Relaxed structures from a DFT study of these cases:
- an O vacancy with added N near the interface of amorphous Al2O3 on β-Ga2O3(-201)
- an O vacancy near the interface of amorphous Al2O3 on β-Ga2O3(-201)

They can include metastable forms and reference structures, such as a clean host or a free molecule. Learned potentials proposed many of the starting structures, and made any amorphous part.

A periodic cell (Al48Ga60NO161, charge +2, net moment 1 μB), relaxed in r2SCAN:
270
Lattice="10.5862 0 0 0.3246 10.5813 0 0 0 25.3893" pbc="T T T"
Al 6.681 2.833 0.026
Ga 5.894 8.651 0.15
Ga 9.769 2.389 0.286
Ga 3.613 6.667 0.257
Ga 7.678 0.115 0.353
Ga 1.628 4.264 0.44
O 3.318 4.869 0.828
O 5.386 6.929 0.798
O 9.426 0.587 1.022
O 0.887 2.706 1.041
O 7.529 9.062 1.031
O 0.374 5.578 1.082
O 4.71 9.986 1.076
O 6.104 4.055 1.239
O 8.348 6.182 1.168
O 6.613 1.452 1.275
O 3.828 1.928 1.255
O 2.538 7.747 1.261
O 10.418 8.584 1.282
O 1.749 10.49 1.284
O 8.692 3.466 1.399
Ga 4.252 3.8 2.141
Ga 6.374 5.922 2.098
Ga 1.984 1.643 2.215
Ga 0.981 7.235 2.25
Ga 8.624 8.054 2.2
Ga 3.13 9.313 2.182
Ga 4.975 0.821 2.471
Ga 9.309 5.003 2.501
Ga 7.221 2.953 2.595
Ga 10.762 10.149 2.584
O 2.671 3.24 3.146
O 4.857 5.341 3.166
O 7.056 7.395 3.17
O 3.233 0.404 3.296
O 9.843 6.772 3.259
O 0.533 1.112 3.431
O 5.447 2.543 3.361
O 7.602 4.695 3.394
O 2.019 6.069 3.418
O 4.234 8.214 3.396
O 1.43 8.879 3.385
O 9.189 9.508 3.408
O 10.46 3.96 3.547
O 6.399 10.278 3.495
O 8.285 1.79 3.604
Ga 3.714 6.541 3.993
Ga 5.921 8.567 4.038
Ga 1.591 4.404 4.077
Ga 7.731 0.131 4.169
Ga 9.964 2.3 4.169
Ga 3.152 0.538 5.173
Ga 5.34 2.666 5.239
Ga 9.723 6.91 5.151
Ga 1.342 8.984 5.242
Ga 7.527 4.8 5.262
O 4.862 0.965 5.708
O 7.051 3.095 5.744
O 9.246 5.226 5.722
O 0.827 7.301 5.726
O 3.036 9.44 5.736
O 2.018 1.745 5.945
O 4.184 3.873 5.939
O 1.457 4.513 5.935
O 3.627 6.635 5.88
O 8.569 8.089 5.935
O 5.823 8.735 5.907
O 7.65 0.281 6.001
O 9.841 2.416 6.004
O 6.366 5.997 5.951
O 10.754 10.197 5.962
Ga 0.474 1.154 6.988
Ga 8.079 2.046 7.03
Ga 2.646 3.276 6.976
Ga 10.264 4.165 7.002
Ga 4.818 5.408 6.959
Ga 1.868 6.26 6.969
Ga 7.022 7.516 6.97
Ga 4.063 8.376 6.961
Ga 9.206 9.61 6.988
Ga 6.224 10.501 6.989
O 9.295 0.793 8.004
O 6.515 1.466 8.001
O 0.898 2.918 7.995
O 8.703 3.595 8.01
O 3.082 5.041 7.988
O 0.324 5.683 8.002
O 5.254 7.145 7.982
O 2.498 7.801 7.96
O 7.438 9.245 7.992
O 4.684 9.913 7.979
O 1.519 0.082 8.205
O 3.701 2.208 8.193
O 5.873 4.337 8.203
O 8.065 6.441 8.206
O 10.248 8.541 8.21
Ga 3.213 0.528 8.762
Ga 5.377 2.667 8.791
Ga 7.553 4.782 8.809
Ga 9.755 6.868 8.796
Ga 1.357 8.982 8.775
Ga 9.204 0.908 9.865
Ga 0.796 3.043 9.859
Ga 2.986 5.151 9.86
Ga 5.179 7.25 9.852
Ga 7.357 9.357 9.859
O 0.315 1.355 10.413
O 2.499 3.466 10.406
O 4.68 5.582 10.437
O 6.87 7.68 10.431
O 9.048 9.805 10.421
O 3.126 0.642 10.622
O 8.048 2.111 10.63
O 10.221 4.239 10.625
O 4.011 8.44 10.609
O 1.262 9.094 10.634
O 6.196 10.569 10.606
O 5.3 2.774 10.653
O 7.475 4.895 10.675
O 1.832 6.339 10.653
O 9.67 6.988 10.662
Ga 1.367 0.275 11.628
Ga 6.492 1.525 11.63
Ga 8.677 3.655 11.649
Ga 2.468 7.866 11.648
Ga 4.652 9.978 11.607
Ga 3.542 2.408 11.659
Ga 5.709 4.527 11.709
Ga 0.271 5.76 11.672
Ga 7.903 6.624 11.716
Ga 10.098 8.73 11.664
O 2.005 1.798 12.648
O 10.726 10.277 12.637
O 4.752 1.166 12.703
O 6.946 3.293 12.735
O 4.146 3.945 12.674
O 6.341 6.056 12.717
O 8.546 8.165 12.671
O 2.903 9.608 12.662
O 7.525 0.45 12.841
O 9.721 2.586 12.839
O 1.309 4.678 12.85
O 9.134 5.402 12.779
O 0.707 7.525 12.77
O 5.682 8.911 12.837
O 3.474 6.841 12.942
Ga 9.232 0.899 13.322
Ga 0.837 2.998 13.376
Ga 2.981 5.144 13.443
Ga 7.374 9.345 13.386
Ga 5.173 7.261 13.458
Al 2.849 9.716 14.425
Al 4.709 1.208 14.493
Al 6.916 3.372 14.524
Al 9.178 5.465 14.599
Al 0.611 7.614 14.574
O 6.334 1.748 15.006
O 4.501 10.158 14.972
O 8.571 3.843 15.111
O 0.23 5.954 15.119
O 2.221 8.211 15.136
O 1.345 0.211 15.158
O 9.122 0.963 15.174
O 0.774 2.882 15.211
O 5.701 4.515 15.225
O 7.299 9.478 15.241
O 3.573 2.3 15.348
O 2.911 5.028 15.257
O 8.058 6.655 15.324
O 5.369 7.36 15.309
O 10.042 8.724 15.382
Al 6.471 6.061 15.924
Al 7.38 0.635 16.04
Al 1.918 1.7 15.975
Al 4.108 3.887 16.082
Al 10.557 10.321 16.138
Al 9.698 2.696 16.204
Al 5.621 9.028 16.154
Al 1.412 5.141 16.429
Al 8.516 8.255 16.396
Al 2.414 8.276 16.924
O 5.765 0.099 17.135
O 0.149 1.332 17.12
O 8.014 2.159 17.124
O 10.542 4.145 17.178
O 8.792 10.142 17.199
O 1.575 6.761 17.344
O 6.793 8.037 17.325
O 4.012 9.032 17.261
O 2.726 4.17 17.434
O 6.971 5.222 17.401
O 2.674 1.022 17.531
O 1.099 9.398 17.457
O 5.165 3.455 17.683
O 9.356 7.171 17.7
Al 4.162 0.124 17.904
Al 7.032 3.385 18.081
Al 1.159 0.388 18.227
Al 8.251 5.927 18.361
Al 0.377 7.425 18.641
Al 7.732 0.503 18.658
Al 3.887 4.092 18.717
Al 10.277 4.098 18.902
O 8.519 4.233 18.983
Al 6.651 8.243 19.09
O 6.686 1.899 19.237
O 10.742 5.751 19.54
O 4.4 0.417 19.668
O 4.261 5.515 19.696
O 7.508 6.785 19.73
O 2.122 7.859 19.673
O 4.953 8.307 19.719
O 7.589 9.618 19.656
O 9.167 0.74 19.798
O 0.547 2.878 19.849
O 1.124 0.153 19.912
O 10.298 8.599 19.898
O 3.57 2.937 20.026
Al 3.652 7.13 20.123
Al 5.24 2.024 20.309
Al 2.012 3.095 20.82
Al 4.438 9.684 20.798
Al 0.068 1.294 20.899
Al 1.24 9.059 20.865
Al 9.026 9.545 20.872
O 5.897 3.65 21.108
Al 0.386 5.846 21.274
Al 5.081 5.245 21.387
Al 8.003 6.481 21.399
O 1.712 4.681 21.67
O 9.294 5.248 21.829
O 4.13 6.819 21.821
O 2.921 9.434 21.763
O 1.64 1.819 21.933
O 8.617 8.04 21.943
O 10.581 10.251 21.865
O 5.313 1.403 22.016
O 0.886 7.364 22
O 9.591 2.226 22.111
O 6.46 6.169 22.15
O 5.575 9.273 22.081
O 7.804 0.042 22.178
Al 6.171 0.032 22.741
Al 5.541 3.012 22.809
Al 9.106 3.74 22.848
O 4.312 4.373 22.813
Al 5.481 7.615 22.851
Al 9.242 0.682 23.125
Al 2.667 4.773 23.198
O 7.468 3.222 23.557
Al 3.077 9.424 23.564
Al 1.732 1.729 23.678
Al 0.961 7.398 23.742
Al 8.586 8.279 23.704
O 6.886 7.955 24.018
O 3.044 0.54 24.107
O 2.039 3.419 24.145
O 2.18 6.161 24.206
O 4.253 8.184 24.193
O 1.473 8.998 24.237
O 0.197 1.042 24.276
O 9.847 7.088 24.252
O 9.287 9.805 24.341
N 8.142 1.984 24.413
O 9.822 4.242 24.392
O 5.236 2.446 24.473
O 6.243 10.526 24.513
Al 4.446 0.95 25.191
Al 9.567 5.721 25.33
Al 0.393 10.019 25.37

A periodic cell (Al48Ga60NO161, charge +2, net moment 1 μB), relaxed in r2SCAN:
270
Lattice="10.5862 0 0 0.3246 10.5813 0 0 0 25.3893" pbc="T T T"
N 7.38 1.675 0.14
Ga 5.915 8.722 0.093
Al 0.569 9.94 0.072
Ga 3.683 6.687 0.222
Ga 1.744 4.303 0.427
Ga 8.378 10.477 0.39
Ga 9.989 2.351 0.478
O 3.431 4.872 0.83
O 5.455 6.968 0.779
O 7.586 9.017 1.027
O 9.647 0.527 1.142
O 1.102 2.704 1.083
O 0.411 5.53 1.056
O 4.747 9.964 1.144
O 6.189 4.093 1.207
O 8.398 6.149 1.196
O 3.955 1.917 1.28
O 2.597 7.714 1.277
O 10.503 8.549 1.313
O 1.874 10.456 1.331
O 6.865 1.404 1.417
O 8.881 3.412 1.51
Ga 6.435 5.97 2.089
Ga 4.325 3.803 2.179
Ga 8.691 8.014 2.234
Ga 3.213 9.266 2.2
Ga 2.085 1.625 2.303
Ga 1.054 7.207 2.274
Ga 4.963 0.773 2.516
Ga 9.411 4.997 2.54
Ga 7.308 2.993 2.57
Ga 10.857 10.121 2.673
O 2.784 3.223 3.207
O 4.944 5.345 3.17
O 7.121 7.401 3.191
O 5.529 2.535 3.334
O 9.916 6.759 3.278
O 3.271 0.398 3.353
O 7.672 4.702 3.392
O 2.097 6.035 3.418
O 4.301 8.196 3.422
O 1.498 8.846 3.427
O 9.232 9.502 3.408
O 0.604 1.116 3.467
O 6.458 10.277 3.493
O 8.342 1.8 3.628
O 10.561 3.949 3.583
Ga 3.783 6.524 4.017
Ga 1.682 4.384 4.124
Ga 5.983 8.569 4.063
Ga 7.786 0.141 4.178
Ga 10.018 2.302 4.2
Ga 3.191 0.539 5.238
Ga 5.383 2.671 5.227
Ga 9.767 6.9 5.186
Ga 7.563 4.8 5.267
Ga 1.391 8.968 5.292
O 4.915 0.967 5.7
O 7.089 3.096 5.743
O 9.287 5.212 5.722
O 0.878 7.278 5.735
O 3.087 9.429 5.754
O 4.218 3.869 5.934
O 6.4 5.999 5.948
O 3.669 6.625 5.893
O 8.605 8.087 5.936
O 5.867 8.737 5.919
O 7.688 0.278 6.006
O 2.046 1.75 5.966
O 9.876 2.413 6.026
O 1.502 4.51 5.965
O 10.79 10.194 5.965
Ga 0.501 1.154 7.019
Ga 8.109 2.047 7.04
Ga 2.682 3.275 7.007
Ga 10.295 4.16 7.027
Ga 4.856 5.401 6.971
Ga 1.905 6.248 6.997
Ga 7.057 7.514 6.985
Ga 4.103 8.368 6.985
Ga 9.237 9.61 7.003
Ga 6.263 10.502 7.002
O 9.322 0.787 8.012
O 6.547 1.466 8.004
O 0.924 2.914 8.013
O 8.728 3.595 8.016
O 3.117 5.034 8.002
O 0.35 5.682 8.012
O 5.285 7.141 7.99
O 2.528 7.798 7.967
O 7.468 9.243 7.998
O 4.716 9.918 7.98
O 1.556 0.068 8.203
O 3.738 2.194 8.192
O 5.905 4.327 8.199
O 8.098 6.431 8.199
O 10.284 8.529 8.2
Ga 3.242 0.523 8.783
Ga 5.408 2.662 8.805
Ga 7.578 4.781 8.822
Ga 9.78 6.867 8.81
Ga 1.384 8.976 8.791
Ga 9.204 0.91 9.879
Ga 0.798 3.045 9.88
Ga 2.99 5.152 9.881
Ga 5.18 7.255 9.866
Ga 7.356 9.364 9.871
O 0.321 1.349 10.404
O 2.507 3.461 10.401
O 4.688 5.581 10.432
O 6.878 7.678 10.419
O 9.053 9.801 10.409
O 3.124 0.644 10.629
O 8.041 2.118 10.619
O 10.216 4.245 10.621
O 1.826 6.345 10.646
O 4.005 8.448 10.601
O 1.257 9.095 10.637
O 6.187 10.578 10.595
O 5.299 2.777 10.656
O 7.475 4.897 10.676
O 9.67 6.992 10.663
Ga 1.357 0.279 11.64
Ga 6.487 1.529 11.639
Ga 4.646 9.986 11.619
Ga 3.537 2.41 11.673
Ga 8.672 3.658 11.656
Ga 5.705 4.527 11.717
Ga 0.264 5.766 11.681
Ga 7.896 6.627 11.72
Ga 2.459 7.872 11.654
Ga 10.09 8.734 11.671
O 1.99 1.807 12.644
O 10.71 10.282 12.632
O 4.74 1.165 12.704
O 6.935 3.289 12.728
O 4.134 3.955 12.667
O 6.33 6.063 12.709
O 8.535 8.169 12.665
O 2.882 9.607 12.658
O 7.524 0.445 12.823
O 9.719 2.579 12.826
O 1.306 4.677 12.839
O 9.122 5.404 12.769
O 0.69 7.525 12.77
O 5.685 8.909 12.816
O 3.466 6.841 12.929
Ga 9.22 0.901 13.34
Ga 0.825 3.004 13.387
Ga 5.16 7.27 13.45
Ga 7.368 9.35 13.396
Ga 2.971 5.151 13.451
Al 2.798 9.719 14.426
Al 4.676 1.196 14.504
Al 6.886 3.362 14.522
Al 9.14 5.469 14.592
Al 0.566 7.62 14.58
O 4.457 10.14 14.936
O 6.304 1.742 14.995
O 1.298 0.23 15.137
O 8.54 3.848 15.08
O 0.191 5.952 15.104
O 2.173 8.213 15.133
O 9.087 0.972 15.179
O 0.744 2.914 15.218
O 5.662 4.507 15.195
O 7.272 9.473 15.238
O 3.532 2.296 15.332
O 2.884 5.039 15.259
O 8.013 6.655 15.303
O 5.332 7.358 15.295
O 9.992 8.734 15.377
Al 6.427 6.049 15.894
Al 1.87 1.708 15.981
Al 7.318 0.644 16.088
Al 4.066 3.879 16.074
Al 5.571 9.031 16.138
Al 10.505 10.332 16.149
Al 9.644 2.704 16.203
Al 1.355 5.124 16.419
Al 8.463 8.269 16.388
Al 2.357 8.273 16.928
O 5.668 0.1 17.056
O 0.114 1.347 17.117
O 7.984 2.209 17.093
O 10.463 4.157 17.174
O 3.957 9.021 17.242
O 8.736 10.172 17.218
O 1.516 6.751 17.33
O 6.755 8.051 17.31
O 2.634 4.135 17.413
O 6.915 5.219 17.372
O 1.05 9.412 17.433
O 2.625 1.018 17.514
O 5.086 3.48 17.658
O 9.305 7.167 17.679
Al 4.104 0.117 17.875
Al 6.963 3.384 18.071
Al 1.111 0.386 18.229
Al 8.19 5.926 18.328
Al 0.32 7.396 18.629
Al 3.796 4.086 18.698
Al 7.791 0.541 18.762
Al 10.192 4.097 18.896
O 8.442 4.247 18.987
Al 6.624 8.256 19.07
O 6.62 1.895 19.163
O 10.687 5.735 19.54
O 4.359 0.42 19.634
O 4.171 5.535 19.639
O 2.114 7.886 19.615
O 7.463 6.785 19.698
O 4.929 8.316 19.685
O 7.54 9.618 19.679
O 1.167 0.162 19.91
O 9.113 0.655 19.901
O 0.421 2.866 19.864
O 10.312 8.554 19.883
O 3.464 2.916 19.992
Al 3.618 7.153 20.072
Al 5.191 2.024 20.222
Al 10.541 1.26 20.808
Al 1.917 3.068 20.797
Al 1.256 9.074 20.788
Al 9.051 9.546 20.769
Al 4.414 9.687 20.755
O 5.788 3.693 20.935
Al 5.03 5.292 21.297
Al 0.32 5.824 21.276
Al 7.976 6.461 21.355
O 1.649 4.659 21.647
O 2.918 9.433 21.744
O 9.237 5.212 21.849
O 4.091 6.856 21.774
O 5.381 1.437 21.947
O 1.514 1.827 21.939
O 8.649 8.002 21.88
O 10.646 10.18 21.862
O 0.898 7.312 22.004
O 5.546 9.293 22.047
O 6.412 6.211 22.083
O 9.432 2.15 22.29
O 8.152 10.499 22.398
Al 6.14 0.037 22.734
Al 5.527 3.094 22.66
O 4.272 4.418 22.724
Al 5.474 7.633 22.794
Al 8.876 3.718 22.873
Al 9.399 0.501 23.07
Al 2.639 4.793 23.13
O 7.148 3.647 23.434
Al 3.098 9.427 23.523
Al 8.611 8.263 23.618
Al 1.677 1.772 23.661
Al 0.971 7.368 23.732
O 6.905 8.004 23.973
O 2.957 0.559 24.112
O 2.014 3.456 24.127
O 2.196 6.138 24.227
O 9.848 7.023 24.238
O 4.26 8.172 24.179
O 1.523 8.964 24.247
O 0.144 1.094 24.362
O 5.082 2.53 24.374
O 9.459 9.717 24.382
O 9.639 4.07 24.471
O 6.051 10.529 24.469
Al 4.395 1.013 25.122
Al 6.504 3.293 25.054
Al 9.571 5.648 25.323

A periodic cell (Al48Ga60NO161, charge +3), relaxed in r2SCAN:
270
Lattice="10.5862 0 0 0.3246 10.5813 0 0 0 25.3893" pbc="T T T"
Al 0.409 9.966 0.037
Al 6.254 2.847 0.198
Ga 5.898 8.576 0.185
Ga 3.61 6.656 0.26
Ga 7.678 0.057 0.418
Ga 9.901 2.303 0.41
Ga 1.642 4.293 0.424
O 5.389 6.885 0.827
O 3.324 4.868 0.877
O 4.734 9.949 1.036
O 9.413 0.578 1.054
O 0.978 2.713 1.086
O 0.378 5.58 1.106
O 7.527 9.02 1.062
O 8.375 6.166 1.176
O 6.636 1.465 1.278
O 3.91 1.897 1.254
O 8.702 3.427 1.306
O 6.026 4.107 1.347
O 2.545 7.742 1.271
O 10.434 8.586 1.303
O 1.758 10.485 1.306
Ga 6.361 5.942 2.178
Ga 8.644 8.038 2.237
Ga 3.144 9.293 2.198
Ga 2.021 1.626 2.265
Ga 4.221 3.867 2.278
Ga 1.002 7.225 2.277
Ga 4.98 0.826 2.514
Ga 9.344 5.041 2.502
Ga 7.253 2.945 2.628
Ga 10.793 10.124 2.644
O 2.689 3.216 3.204
O 7.074 7.392 3.203
O 3.245 0.39 3.301
O 4.864 5.373 3.264
O 9.861 6.782 3.279
O 0.546 1.113 3.438
O 5.467 2.543 3.386
O 7.64 4.681 3.378
O 2.037 6.049 3.422
O 4.258 8.214 3.392
O 1.454 8.862 3.412
O 9.195 9.507 3.414
O 10.469 3.936 3.505
O 6.426 10.268 3.475
O 8.324 1.77 3.579
Ga 1.583 4.4 4.105
Ga 3.699 6.575 4.052
Ga 5.934 8.571 4.071
Ga 7.745 0.127 4.192
Ga 9.983 2.294 4.202
Ga 3.156 0.532 5.208
Ga 9.729 6.91 5.19
Ga 5.349 2.661 5.281
Ga 7.537 4.797 5.279
Ga 1.349 8.977 5.287
O 4.878 0.945 5.691
O 7.077 3.081 5.718
O 9.266 5.207 5.699
O 0.845 7.283 5.725
O 3.055 9.422 5.73
O 2.013 1.744 5.941
O 4.182 3.872 5.941
O 1.451 4.505 5.944
O 6.368 5.995 5.944
O 3.624 6.64 5.912
O 8.565 8.094 5.932
O 5.828 8.734 5.919
O 7.653 0.282 6.007
O 9.845 2.414 6.016
O 10.749 10.201 5.956
Ga 0.474 1.152 7.012
Ga 8.081 2.045 7.05
Ga 2.644 3.273 6.995
Ga 10.265 4.162 7.026
Ga 4.822 5.404 6.978
Ga 1.868 6.257 7.004
Ga 7.022 7.512 6.987
Ga 4.063 8.373 6.996
Ga 9.204 9.611 7.009
Ga 6.226 10.496 7.01
O 9.294 0.788 8.009
O 6.507 1.473 7.988
O 0.898 2.911 8.001
O 8.697 3.599 8.003
O 3.079 5.032 7.995
O 0.316 5.684 8.002
O 5.258 7.138 7.989
O 2.492 7.804 7.969
O 7.438 9.243 7.997
O 4.682 9.915 7.98
O 1.528 0.067 8.19
O 3.709 2.192 8.177
O 5.881 4.321 8.187
O 8.074 6.426 8.189
O 10.255 8.527 8.194
Ga 3.211 0.525 8.78
Ga 5.373 2.663 8.807
Ga 7.55 4.78 8.823
Ga 9.751 6.866 8.812
Ga 1.351 8.98 8.793
Ga 9.196 0.899 9.882
Ga 0.79 3.033 9.877
Ga 2.98 5.139 9.879
Ga 5.173 7.241 9.869
Ga 7.348 9.35 9.875
O 0.316 1.337 10.398
O 2.501 3.446 10.396
O 4.681 5.564 10.425
O 6.873 7.663 10.416
O 9.048 9.788 10.406
O 3.118 0.635 10.625
O 8.032 2.109 10.614
O 10.208 4.235 10.613
O 1.819 6.333 10.641
O 3.998 8.435 10.596
O 1.248 9.087 10.636
O 6.182 10.567 10.594
O 5.29 2.766 10.655
O 7.467 4.887 10.675
O 9.66 6.98 10.663
Ga 1.354 0.267 11.637
Ga 6.482 1.518 11.636
Ga 2.457 7.857 11.647
Ga 4.641 9.971 11.611
Ga 3.534 2.396 11.673
Ga 8.668 3.647 11.65
Ga 5.699 4.516 11.718
Ga 0.26 5.752 11.676
Ga 7.893 6.613 11.725
Ga 10.087 8.722 11.673
O 1.992 1.788 12.644
O 2.886 9.595 12.648
O 10.709 10.272 12.632
O 4.743 1.154 12.706
O 6.935 3.278 12.727
O 4.134 3.938 12.668
O 6.327 6.049 12.71
O 8.533 8.156 12.663
O 7.521 0.436 12.822
O 9.716 2.571 12.821
O 1.304 4.661 12.833
O 9.121 5.386 12.773
O 0.693 7.51 12.761
O 5.678 8.893 12.814
O 3.467 6.825 12.924
Ga 9.219 0.892 13.332
Ga 0.826 2.988 13.377
Ga 2.969 5.135 13.442
Ga 7.363 9.338 13.381
Ga 5.159 7.254 13.455
Al 2.821 9.7 14.411
Al 4.696 1.184 14.505
Al 6.9 3.351 14.518
Al 9.158 5.445 14.598
Al 0.588 7.598 14.569
O 4.474 10.127 14.94
O 6.324 1.732 15.006
O 1.315 0.185 15.148
O 8.552 3.822 15.104
O 0.212 5.934 15.103
O 2.203 8.19 15.113
O 9.1 0.965 15.175
O 0.759 2.86 15.203
O 5.684 4.497 15.207
O 7.284 9.457 15.226
O 3.552 2.277 15.346
O 2.894 5.006 15.25
O 8.034 6.637 15.305
O 5.348 7.342 15.301
O 10.017 8.714 15.361
Al 6.451 6.038 15.902
Al 1.891 1.668 15.972
Al 7.336 0.609 16.071
Al 4.09 3.866 16.075
Al 5.594 9.015 16.136
Al 10.515 10.306 16.138
Al 9.683 2.668 16.192
Al 1.394 5.121 16.416
Al 8.485 8.258 16.369
Al 2.405 8.253 16.896
O 5.699 0.087 17.062
O 0.14 1.303 17.114
O 8.023 2.145 17.153
O 10.519 4.122 17.152
O 3.992 9.001 17.249
O 8.776 10.143 17.189
O 1.562 6.747 17.307
O 6.785 8.043 17.309
O 2.7 4.17 17.439
O 6.951 5.218 17.39
O 2.645 0.986 17.513
O 1.065 9.345 17.458
O 5.141 3.464 17.662
O 9.334 7.174 17.666
Al 4.133 0.1 17.877
Al 7.013 3.391 18.069
Al 1.136 0.339 18.224
Al 8.23 5.939 18.338
Al 0.358 7.44 18.562
Al 7.867 0.61 18.711
Al 3.88 4.113 18.7
Al 10.261 4.098 18.871
O 8.507 4.257 18.984
Al 6.685 8.3 19.062
O 6.673 1.942 19.22
O 0.19 5.745 19.459
O 4.4 0.421 19.634
O 7.603 9.671 19.647
O 4.304 5.523 19.689
O 7.515 6.821 19.712
O 2.183 7.839 19.653
O 5 8.346 19.717
O 9.219 0.672 19.829
O 0.517 2.866 19.835
O 1.244 0.122 19.908
O 10.354 8.522 19.9
O 3.564 2.955 20.018
Al 3.718 7.154 20.083
Al 5.227 1.998 20.233
Al 9.106 9.601 20.733
Al 0.052 1.249 20.771
Al 1.99 3.086 20.783
Al 1.312 9.042 20.803
Al 4.464 9.711 20.795
O 5.85 3.64 21.161
Al 0.43 5.941 21.166
Al 5.104 5.287 21.377
Al 8.031 6.54 21.369
O 1.631 4.673 21.648
O 9.364 5.325 21.768
O 4.179 6.862 21.796
O 2.962 9.42 21.768
O 10.677 10.199 21.849
O 1.669 1.827 21.928
O 8.622 8.108 21.921
O 5.236 1.37 21.974
O 0.959 7.378 22.005
O 5.6 9.305 22.104
O 9.659 2.197 22.2
O 6.501 6.19 22.154
O 7.86 0.122 22.266
Al 6.207 0.071 22.718
Al 5.203 2.993 22.703
Al 9.386 3.822 22.742
O 4.196 4.443 22.765
Al 5.507 7.638 22.829
Al 9.424 0.553 23.036
Al 2.558 4.795 23.166
O 7.656 3.489 23.538
Al 3.078 9.39 23.545
Al 1.732 1.732 23.658
Al 0.95 7.408 23.732
Al 8.587 8.326 23.668
O 6.889 8.008 24.034
O 3.017 0.51 24.11
O 2.039 3.416 24.149
O 2.139 6.149 24.244
O 4.263 8.161 24.207
O 0.171 1.083 24.334
O 9.947 4.303 24.349
O 9.836 7.132 24.252
O 1.474 9 24.254
O 5.083 2.483 24.389
O 9.312 9.839 24.37
O 6.034 0.095 24.517
N 7.839 2.715 24.524
Al 4.404 0.859 25.191
Al 9.595 5.748 25.318
